Computed values

Z-phase TaCrN [P4/nmm], +1.5% biaxial strain in the (001) plane, other dimensions held by r²SCAN -> average nearest-neighbor distance 2.108 Å, minimum first-shell distance around Ta 2.177 Å, longest Ta bond length in the first coordination shell 2.314 Å
Pb3Ge2Si [Imm2], on the lattice of Sn3Ge2Si by r²SCAN -> average nearest-neighbor distance 2.492 Å, ⟨d_NN⟩ (Pb site, 4-fold coordination) 2.730 Å
ZnAl2SnN4 [I-4], on the lattice of ZnGa2SnN4 by r²SCAN -> average nearest-neighbor distance 1.961 Å, ⟨d_NN⟩ (Al site, 4-fold coordination) 1.920 Å
cooperite (PtS), +2.25% shear strain between [001] and [100] by r²SCAN -> average nearest-neighbor distance 2.320 Å, minimum first-shell distance around Pt 2.319 Å, longest Pt bond length in the first coordination shell 2.325 Å
SnC2N2Se2 [P-1], on the lattice of SnC2N2S2 by r2SCAN+rVV10 -> average nearest-neighbor distance 1.490 Å, d_avg (Se site to first-shell neighbours) 1.773 Å
AlBP2 [P-4m2], +1% biaxial strain in the (001) plane, other dimensions held by r²SCAN -> average nearest-neighbor distance 2.135 Å, minimum first-shell distance around B 2.073 Å, longest B bond length in the first coordination shell 2.073 Å
HfZrO4 [P-421m], on the lattice of HfTiO4 by r²SCAN -> average nearest-neighbor distance 2.018 Å, ⟨d_NN⟩ (Zr site, 6-fold coordination) 2.034 Å
IrRhZnAl [F-43m], -2.4% biaxial strain in the (110) plane, other dimensions held by r²SCAN -> average nearest-neighbor distance 2.523 Å, minimum first-shell distance around Al 2.522 Å, longest Al bond length in the first coordination shell 2.570 Å
Nb4W [I4/m], +1.5% biaxial strain in the (001) plane, other dimensions held by GGA-PBEsol -> average nearest-neighbor distance 2.803 Å, minimum first-shell distance around Nb 2.798 Å, longest Nb bond length in the first coordination shell 3.352 Å
Mg3HgS4 [Cmmm], +3.6% shear strain between [100] and [010] by HSE -> average nearest-neighbor distance 2.614 Å, minimum first-shell distance around Mg 2.583 Å, longest Mg bond length in the first coordination shell 2.667 Å
TiPt4Al3 [I4/mmm], on the lattice of TiRu4Al3 by r²SCAN -> average nearest-neighbor distance 2.589 Å, ⟨d_NN⟩ (Pt site, 14-fold coordination) 2.774 Å
Sc3PTe2 [I4/mmm], on the lattice of In3PTe2 by GGA-PBEsol -> average nearest-neighbor distance 2.734 Å, ⟨d_NN⟩ (Sc site, 6-fold coordination) 2.986 Å
MgZnSn2As4 [Pc], on the lattice of MgZnGe2As4 by HSE -> average nearest-neighbor distance 2.439 Å, ⟨d_NN⟩ (Sn site, 4-fold coordination) 2.538 Å
Mg3Hf5ZrIn3 [P-1] by r²SCAN (remark: doubtful: the k-mesh, or the interpolation on it, may be too coarse) -> average nearest-neighbor distance 3.078 Å, cell parameter a 6.194 Å, b lattice parameter 6.246 Å
Be2Cd2STe3 [P-4m2], on the lattice of Be2Zn2STe3 by r²SCAN -> average nearest-neighbor distance 2.429 Å, ⟨d_NN⟩ (Cd site, 4-fold coordination) 2.680 Å
Nb2B [R-3m], on the lattice of Zr2B by r²SCAN -> average nearest-neighbor distance 2.496 Å, d_avg (Nb site to first-shell neighbours) 2.997 Å